Calculated properties

crystal	symmetry	system	functional	remark	result
β-Si3N4(0001) with surface group densities of 6.0 nm⁻² for OH and 6.0 nm⁻² for NH	-	etch step (*N)2(*NH)SiF + HF(g) → (*N)2SiF2···*NH2 (HF adding across the Si-N back bond (to *NH)), simulation box with 1.50 nm² in-plane area	rev-vdW-DF2//r2SCAN+rVV10	r2SCAN+rVV10 missed its lab check on barriers; the surface is metastable, as it has a lower form	activation barrier relative to the adsorbed reactants 1.27 eV
CH3-functionalized amorphous SiO2 (4.1 Si-CH3 per nm²)	-	recoil ejection of Si(CH3) from the surface, simulated at 0 K in a 1.45 nm² cell, one trajectory: Si(CH3) (3 Si-O bonds to the surface, Si 2.25 Å below the highest atom) kicked as a whole along the outward normal with 30.63 eV, the departing fragment being the kicked atoms plus any ligands held on them, less any that have broken away	r2SCAN molecular dynamics	a learned potential made the glass	inward force on the departing fragment at 4.61 fs 6.20 eV/Å; inward force on the departing fragment at 9.22 fs 8.51 eV/Å; inward force on the departing fragment at 13.86 fs 9.13 eV/Å; inward force on the departing fragment at 19.49 fs 8.11 eV/Å; inward force on the departing fragment at 25.76 fs 7.64 eV/Å; inward force on the departing fragment at 33.51 fs 7.50 eV/Å
amorphous In-Ga-O with In:Ga = 1:1	-	Ga atom (neighbours O at 1.89, 1.90, 1.92 and 1.92 Å; H at 1.74 Å; nearest metal In at 2.97 Å; 1.74 Å from the defect) at interstitial H (charge -1; as H on metal; nearest metals Ga at 1.7 Å, In at 1.9 Å, Ga at 2.9 Å, Ga at 3.0 Å and In at 3.5 Å)	r2SCAN ΔSCF	not checked against measurements; a learned potential made the glass; usually not the lowest form at this charge; without the cell's charged background, about 0.2 eV higher per unit of positive charge	core-electron binding energy shift ΔCEBE of Ga 2p from the Ga mean in the defect-free film -0.65 eV
the gas-phase abstraction Rh(EtCp)(cod) + CH3 → Rh(cyclo[CH2CH2CHCHCH2CHCHCH])(EtCp) + CH4	-	cod: 1,5-cyclooctadiene	ωB97X-D3(BJ)	-	first reactant's reacting C–H bond length 1.10 Å; Mayer bond order of the reacting C-H bond in the first reactant 0.93; Hirshfeld stockholder charge of the first reactant's rhodium atom 0.35 e; Hirshfeld (stockholder) charge on the carbon atom at the site of reaction in the first reactant -0.08 e
monoclinic zirconium(IV) oxide	-	Nb_Zr–F_O, charge +1, spin 1/2, on the O site with 3 Zr at a mean 2.09 Å, about C1 symmetry, nucleus: Nb with 6 O at 1.99 to 2.22 Å and 1 F at 2.23 Å, part of the defect and with the most spin	DD-PBE0 on HSE06 geometries	-	spin density integrated over the atom's Voronoi cell 0.778 electrons
NH-terminated TiN(111) (1 ML of NH on the sites of the next N layer)	-	Cl atom (bonded to Hf; accepting 2 H bonds from N; one of 4 alike) of intact adsorbed HfCl4, adsorbed at an areal density of 1.08/nm²	RPBE ΔSCF on r2SCAN+rVV10 geometries	its lab check passed, but had no case like this; an idealized termination	BE(Cl 2p3/2) relative to the Fermi edge with single-line experimental calibration 198.03 eV
amorphous In-Ga-Zn-O (In:Ga:Zn = 3:1:1)	-	O atom (bonded to 2 In and 2 Zn; 2.61 Å from the defect) at interstitial H (charge -1; as a hydroxyl; nearest metals Zn at 2.3 Å, In at 2.5 Å, Zn at 2.5 Å, In at 2.7 Å and In at 3.0 Å)	r²SCAN	such values missed their lab check; a learned potential made the glass; metals trap two of the electrons, and in HSE06 such forms are almost never as stable as charge +1	¹⁷O quadrupolar coupling constant C_Q 2.81 MHz; quadrupole asymmetry parameter η 0.59
near-interfacial Zn_i defect in an a-HfO2/a-In3GaZn2O8 stack	-	2.9 Å into the amorphous HfO2 from interface 2, bonded to 5 O at charge +2, Fermi level at the VBM of amorphous In3GaZn2O8, against hcp Zn	r²SCAN	one site in one model; not checked against measurements	formation energy of the defect with charge q = +2 -3.64 eV
monoclinic Al7BN8	Cm	Ti_B, ordered alloy	DD-RSH-CAM	less sure for a partly filled d or f shell; a charge may not be stable; the carriers may be the host's own; this method missed its lab check	transition level ε(-/3-) measured from the VBM 5.82 eV; transition level ε(-/3-) measured down from the CBM 0.08 eV
gallium mononitride	-	H_i–Li_Ga, lowest formation energy configuration for each q	r²SCAN	not checked against measurements	lowest principal elastic dipole moment at charge -1 and EF = Ev (positive sign: defect expands the lattice) 3.4 eV; elastic dipole P_mid (intermediate eigenvalue, positive for outward expansion of the crystal), charge -1, EF = VBM 3.4 eV; maximum principal elastic dipole, charge -1, EF − E_VBM = 0 (positive for expansion) 6.4 eV
gaseous Ir(MeCp)2	-	name: bis(methylcyclopentadienyl)iridium	G0W0@ωB97X-D3(BJ)//ωB97X-D3(BJ)	not checked against measurements	negative of the energy of occupied level 7 relative to vacuum, counted from the highest, degenerate levels grouped 8.1 eV; negative of the energy of occupied level 8 relative to vacuum, counted from the highest, degenerate levels grouped 8.1 eV; negative of the energy of occupied level 9 relative to vacuum, counted from the highest, degenerate levels grouped 8.2 eV; negative of the energy of occupied level 10 relative to vacuum, counted from the highest, degenerate levels grouped 8.8 eV; negative of the energy of occupied level 11 relative to vacuum, counted from the highest, degenerate levels grouped 9.7 eV; negative of the energy of occupied level 12 relative to vacuum, counted from the highest, degenerate levels grouped 10.2 eV
cubic wolfram	Pm-3n	vacancy-mediated Na diffusion, substituting for W, as a complex with a vacant W site	PBEsol on r2SCAN geometries	not checked against measurements	migration barrier Em (∥ [010]) 3.35 eV; upper limit on the migration energy for diffusion in all three dimensions 3.56 eV; highest saddle-point energy for solute jumps, relative to the most stable solute–vacancy pair 2.80 eV; Eb(solute–vacancy), with Eb > 0 for attraction 1.11 eV